Simulation summary

## F7 Sr1 Ta1 [P2₁/m], (010)-oriented surface, film thickness 3.6 Å
r2SCAN+rVV10+SOC results
surface energy: 0.48 J/m2

## LaNi2GeN [Cmcm], (100) surface, 7.3 Å film
HSE06 results
remark: doubtful: it includes the strain energy of another functional's geometry
surface energy: 1.52 J/m2

## Mo1 O6 Ta2 [P4₂/mnm], (001)-oriented surface, film thickness 4.3 Å
r2SCAN+rVV10 results
surface energy: 2.54 J/m2

## Mg2ZnO3 [Cmmm], (010) surface, 19.1 Å film
HSE06 results
surface energy: 0.83 J/m2

## C5 Nb1 Zr5 [C2/m], (100)-oriented surface, film thickness 14.7 Å
SevenNet-0 (machine-learned potential) results
surface energy: 3.02 J/m2

## As2 Ba6 Pt1 [C2/m], (010)-oriented surface, film thickness 9.2 Å
LDA results
remark: doubtful: it includes the strain energy of another functional's geometry
surface energy: 0.51 J/m2

## Ca1 Si1 Sr1 [F4̄3m], (110)-oriented surface, film thickness 5.2 Å
r²SCAN results
surface energy: 0.62 J/m2

## Cd1 Hg3 Se2 Te2 [R3m], (112̄0)-oriented surface, film thickness 8.9 Å
HSE12 results
remark: doubtful: it includes the strain energy of another functional's geometry
surface energy: 0.15 J/m2

## FeB₂ (iron diboride) [P6₃/mmc], (101̄0)-oriented surface, film thickness 4.8 Å
PBEsol results
surface energy: 2.71 J/m2

## Cu1 Pd8 [I4/mmm], (110)-oriented surface, film thickness 11.5 Å
PET-OMat-S (machine-learned potential) results
surface energy: 1.45 J/m2

## Pd3 Pt4 Sb1 [I4/mmm], (100)-oriented surface, film thickness 9.9 Å
PBEsol results
surface energy: 1.78 J/m2

## Pt5 Ti3 [P4/mmm], (110)-oriented surface, film thickness 11.7 Å
SevenNet-0 (machine-learned potential) results
surface energy: 0.97 J/m2

## AlN (aluminium nitride) [P4₂/mnm], (110)-oriented surface, film thickness 5.6 Å
LDA results
remark: doubtful: it includes the strain energy of another functional's geometry
surface energy: 2.62 J/m2

## Ca1 Ge1 Mg1 [Pnma], (100)-oriented surface, film thickness 14.8 Å
MACE-MPA-0+D3(BJ) (machine-learned potential) results
surface energy: 1.14 J/m2

## Rb2TcBr2I4 [C2/m], (001) surface, 12.6 Å film
LDA results
remark: doubtful: it includes the strain energy of another functional's geometry
surface energy: 0.15 J/m2

## Ir1 O4 Ti1 [I4₁md], (110)-oriented surface, film thickness 4.6 Å
SevenNet-0 (machine-learned potential) results
surface energy: 0.82 J/m2

## B1 C1 Pd1 Y1 [P4/nmm], (100)-oriented surface, film thickness 5.6 Å
r²SCAN results
surface energy: 2.00 J/m2

## Ir1 Ru5 [P6̄2m], (101̄0)-oriented surface, film thickness 8.1 Å
PBEsol results
surface energy: 3.88 J/m2

## Au2 Y3 Zn1 [P4/mmm], (110)-oriented surface, film thickness 7.5 Å
r2SCAN+SOC results
surface energy: 1.13 J/m2

## Al2 P1 Sb1 [I4̄2d], (110)-oriented surface, film thickness 10.3 Å
LDA results
remark: doubtful: it includes the strain energy of another functional's geometry
surface energy: 0.86 J/m2

## SrSeO₄ (strontium selenate) [Cmcm], (100)-oriented surface, film thickness 11.2 Å
r2SCAN+D3(BJ)-ATM results
surface energy: 0.39 J/m2

## Al1 Ga1 Te3 [Cc], (010)-oriented surface, film thickness 12.6 Å
HSE06 results
surface energy: 0.32 J/m2

## YCu4P2 [P42/mnm], (001) surface, 9.4 Å film
optB86b-vdW results
remark: doubtful: it includes the strain energy of another functional's geometry
surface energy: 1.50 J/m2

## Fe2CoNi [R3m], (11-20) surface, 3.7 Å film
LDA results
remark: doubtful: it includes the strain energy of another functional's geometry
surface energy: 3.27 J/m2

## Ga1 Y1 Zr2 [Cmcm], (110)-oriented surface, film thickness 4.2 Å
PBEsol results
surface energy: 1.65 J/m2

## alpha-sodium monouranate, (100)-oriented surface, film thickness 5.7 Å
HSE06 results
surface energy: 0.52 J/m2

## Ba1 Ca2 Mg2 Sn2 [R3̄m], (101̄1)-oriented surface, film thickness 8.7 Å
r²SCAN results
surface energy: 0.80 J/m2

## Fe5 Si1 [P3̄m1], (101̄0)-oriented surface, film thickness 6.8 Å
HSE06 results
remark: doubtful: it includes the strain energy of another functional's geometry
surface energy: 2.20 J/m2

## Cu5 Ni1 [Amm2], (010)-oriented surface, film thickness 7.5 Å
r²SCAN results
surface energy: 1.95 J/m2

## Hg2Zn2SeTe3 [P3m1], (11-20) surface, 4.4 Å film
HSEsol results
remark: doubtful: it includes the strain energy of another functional's geometry
surface energy: 0.18 J/m2

## In1 Ir2 Nb2 [P4/mbm], (100)-oriented surface, film thickness 11.5 Å
PET-OMAD-S (machine-learned potential) results
surface energy: 2.30 J/m2

## Cu1 Ga1 Y4 Zn2 [R3̄m], (112̄0)-oriented surface, film thickness 9.9 Å
LDA results
remark: doubtful: it includes the strain energy of another functional's geometry
surface energy: 1.25 J/m2